Simulation summary

With r2SCAN+rVV10, we obtain for a free-standing (111) film of 5 cation layers cut from monoclinic (P21/c) Hf0.5Zr0.5O2 (Hf and Zr in alternate planes, with 1 HF taken up on each face per 49 Å² cell) (remark: not checked against measurements) a surface energy (mean of both faces, relative to the crystal and free HF at 0 K) of 0.9 J/m2, an excess energy over the bulk monoclinic (P21/c) polymorph and free HF molecules at 0 K of 268.4 meV per cation and a ΔE per adsorbed HF with respect to the clean film (negative when adsorption is favored) of -2.341 eV.

Calculations on aqueous Si-N scission with OH⁻ as the etching species (Si(NH2)3-N(CH3)SiH3 cluster for SiCN) (associative pathway, 3 additional explicit waters, etchant concentration 1 mol/L) with ωB97M-V/C-PCM//B3LYP-D4 (remark: this method missed its lab check) yield a Gibbs energy of the fourth transition state relative to the separated reactants (Si-N breaks and 2 H transfers, 25 °C) of 88.1 kJ/mol and a Gibbs free energy of the product complex relative to the separated reactants at 25 °C of -24.2 kJ mol⁻¹.